DD-PBE0 on HSE06 geometries gives a tantalum atom occupying a gallium lattice site in wurtzite GaN (charge +1, spin 1/2, about Cs symmetry, nucleus: Ga with 4 N at 1.94 to 1.98 Å, 3.28 Å from the atom with the most spin, mean of 2 alike) (remark: rough, as it's sensitive to the k-mesh; the isotropic part lacks core polarization) a Fermi contact term for ⁶⁹Ga of 36.3 MHz and an anisotropic part (A∥ − a_iso)/2 of the ⁶⁹Ga hyperfine interaction of 2.26 MHz.

DD-PBE0 on HSE06 geometries gives the vacancy–lithium complex (V_{O}–Li_{Ga}) in monoclinic Ga2O3 (charge +2, spin 1, on the Ga site with 4 O at a mean 1.84 Å and the O site with 3 Ga at a mean 1.91 Å, about Cs symmetry, nucleus: Ga with 4 O at 1.83 to 1.87 Å, 3.31 Å from the atom with the most spin, mean of 2 alike) (remark: the isotropic part lacks core polarization) a Fermi contact term for ⁶⁹Ga of -9.20 MHz and an anisotropic part (A∥ − a_iso)/2 of the ⁶⁹Ga hyperfine interaction of 0.28 MHz.

PBEsol on HSE06 geometries predicts that the gallium–arsenic complex (Ga_{As}–As_{Ga}) in zinc-blende GaAs (charge +1, spin 1/2, about Cs symmetry, nucleus: Ga with 3 Ga at 2.39 to 2.49 Å and 1 As at 2.52 Å, part of the defect and with the most spin) (remark: probably depends on the cell's size; sensitive to the k-mesh; the isotropic part lacks core polarization) has a Fermi contact term for ⁶⁹Ga of -15.9 MHz and an anisotropic part (A∥ − a_iso)/2 of the ⁶⁹Ga hyperfine interaction of 55.4 MHz.

PBEsol on HSE06 geometries predicts that the hafnium–gallium complex (Hf_{Al}–Ga_{Al}) in wurtzite AlN (space group #186) (charge 0, spin 1/2, about C1 symmetry, nucleus: Ga with 4 N at 1.93 to 1.95 Å, part of the defect, 3.14 Å from the atom with the most spin) (remark: rough, as it's sensitive to the k-mesh; the isotropic part lacks core polarization) has a Fermi contact term for ⁶⁹Ga of -13.0 MHz and an anisotropic part (A∥ − a_iso)/2 of the ⁶⁹Ga hyperfine interaction of -1.03 MHz.

DFT-HSE06 gives the gallium–carbon complex (Ga_{Al}–C_{Al}) in alpha-Al2O3 (space group #167) (charge +2, spin 1/2, about C1 symmetry, nucleus: Ga with 5 O at 1.81 to 2.12 Å, part of the defect, 4.26 Å from the atom with the most spin) (remark: the isotropic part lacks core polarization) a Fermi contact term for ⁶⁹Ga of -1.55 MHz and an anisotropic part (A∥ − a_iso)/2 of the ⁶⁹Ga hyperfine interaction of 0.35 MHz.

r²SCAN on HSE06 geometries predicts that the hydrogen–magnesium complex (H_{i}–Mg_{Ga}) in zinc-blende GaP (charge -1, spin 1/2, about Cs symmetry, nucleus: Ga with 4 P at 2.35 to 2.36 Å, 3.87 Å from the atom with the most spin) (remark: this charge is never the stable one; the isotropic part lacks core polarization; in a test radical the isotropic part was over 25% off the all-electron value) has a Fermi contact term for ⁶⁹Ga of 127 MHz and an anisotropic part (A∥ − a_iso)/2 of the ⁶⁹Ga hyperfine interaction of 5.31 MHz.